Simulation summary

| Formula | Space group | Case | Method | Result | expt. |
|---|---|---|---|---|---|
| Hg₆Sb₃As | No. 166 | - | HSEsol | computed band gap 0.0 eV | - |
| copper scandium gallium oxide (Cu₂ScGaO₄) | No. 164 | at 3 GPa | GW (G0W0@PBE) | computed band gap 2.3 eV | - |
| BiSbSe₃ | No. 62 | - | HSE06@PBE | computed band gap 1.2 eV | - |
| barium tin hafnium oxide (BaSnHf₂O₆) | No. 123 | at 5 GPa | GLLB-SC | effective mass of electrons 0.79 m₀ | - |
| reidite-type hafnium(IV) silicate | - | - | PBEsol | density ρ 7.748 g cm⁻³; avg. NN distance rNN 1.736 Å; lattice constant a 4.720 Å; length of lattice vector c 10.41 Å; mean Si-site bond distance (CN = 4) 1.658 Å | density = 7.76 g/cm³ (scheelite type), a = 4.719, c = 10.433 Å (scheelite type) |
| scandium indium gallium oxide (Sc₂InGaO₆) | No. 146 | -2% uniaxial strain along [0001] | PBE | computed band gap 3.3 eV | - |
| 1T-titanium(IV) selenide | - | at 6 GPa | optB88-vdW | density of electronic states g(E) within roughly 0.2 eV on either side of the Fermi level 0.324 states/eV per atom; average Fermi velocity 4.077 10⁵ m/s | - |
| barium strontium titanium oxide (Ba₂SrTi₃O₉) | No. 38 | +1.6% biaxial strain in the (001) plane | PBEsol | first-shell Ti bond distance (max.) 2.134 Å; out-of-plane strain ε⊥ for the (001) orientation -0.854 % | - |
| hafnium(IV) carbide | No. 225 | on the lattice of TiC | PBEsol | VRH Poisson's ratio 0.277; polycrystalline longitudinal elastic wave velocity vl 7.714 km s⁻¹; transverse sound velocity vt of the polycrystalline aggregate 4.286 km s⁻¹; Debye characteristic temperature from elastic data 661.3 K | unstrained HfC (NaCl type, Fm-3m): Debye temperature = 549 K (calorimetric); unstrained HfC (cubic, Fm-3m): Poisson's ratio = 0.18 |
| tetragonal PbTiO3 | P4mm | -3.6% biaxial strain in the (001) plane | GW (G0W0@PBE) | computed band gap 3.4 eV | - |
| CuAu-ordered InGaSb₂ | - | - | PBE | cell volume per atom 33 Å3/atom | - |
| W3Co3Ge2Si | P-62m | - | PET-OMat-S (machine-learned potential) | B0 235 GPa | - |
| cesium rubidium chloride (CsRbCl₂) | No. 164 | +2% biaxial strain in the (0001) plane | vdW-DF-cx | strain-induced change in total energy 2.452 meV/atom; average in-plane stress (tensile positive) 0.502 GPa | - |
| scandium gallium nitride (ScGaN₂) | No. 166 | -1% biaxial strain in the (0001) plane | PBE | cell volume per atom 10 Å3/atom | - |
| lithium aluminum disulfide | No. 156 | - | LDA | isotropic shear modulus μ (Hill approximation) 18.96 GPa; E_Hill 50.33 GPa; elastic constant C11 90.26 GPa; elastic constant C12 43.92 GPa; elastic constant C13 27.66 GPa | - |
| niobium(III) nitride | No. 216 | on the lattice of HfN | PBEsol | avg. NN distance rNN 2.105 Å; mean Nb-site bond distance (CN = 4) 2.105 Å | - |